Simulation summary

Ca2Pt7Al12 (No. 174) by r2SCAN → density of states at the Fermi energy 0.32 per eV per atom
Sc3HfZr (No. 12) by r2SCAN → density of states at the Fermi energy 1.33 per eV per atom
Cu2CrTi3S8 (R-3m) by r2SCAN → density of states at the Fermi energy 0.33 per eV per atom
La8ZnGa2 (No. 12) by r2SCAN → density of states at the Fermi energy 0.95 per eV per atom
Mo4GaGeC2 (No. 187) by r2SCAN → density of states at the Fermi energy 0.51 per eV per atom
La6AgIn (No. 139) by r2SCAN → density of states at the Fermi energy 0.99 per eV per atom
La2Cu3Sn6 (No. 63) by r2SCAN → density of states at the Fermi energy 0.30 per eV per atom
Li3CdSi (Cmcm) by r2SCAN → density of states at the Fermi energy 0.17 per eV per atom
Zr3Ir2CuZnAl2 (No. 38) by r2SCAN → density of states at the Fermi energy 0.43 per eV per atom
La3Ir4Zn7 (C2/m) by r2SCAN → density of states at the Fermi energy 0.44 per eV per atom
Zr2Mn3Ir (No. 166) by r2SCAN → density of states at the Fermi energy 0.80 per eV per atom
Au3O4 (No. 14) by r2SCAN → density of states at the Fermi energy 0.37 per eV per atom
ScZr2TaC4 (P2/m) by r2SCAN → density of states at the Fermi energy 0.14 per eV per atom
Zr2Co2Sn (No. 65) by r2SCAN → density of states at the Fermi energy 0.65 per eV per atom
Ba8IrAgAu2 (No. 10) by r2SCAN → density of states at the Fermi energy 0.61 per eV per atom
Sr3AgAu2 (No. 65) by r2SCAN → density of states at the Fermi energy 0.73 per eV per atom
TiMnSi2 (No. 71) by r2SCAN → density of states at the Fermi energy 0.42 per eV per atom
BaRuIrGe2 (No. 119) by r2SCAN → density of states at the Fermi energy 0.37 per eV per atom
Gd4C2Cl3 (No. 62) by r2SCAN → density of states at the Fermi energy 0.21 per eV per atom
Mg2CuAgBi2 (No. 6) by r2SCAN → density of states at the Fermi energy 0.15 per eV per atom
Ca3Ni6Zn2 (Im-3m) by r2SCAN → density of states at the Fermi energy 0.72 per eV per atom
Sr3RhN3 (No. 176) by r2SCAN → density of states at the Fermi energy 0.45 per eV per atom
Hf2Ta4C3P3 (C2/c) by r2SCAN → density of states at the Fermi energy 0.23 per eV per atom
AuGaSn3 (No. 15) by r2SCAN → density of states at the Fermi energy 0.42 per eV per atom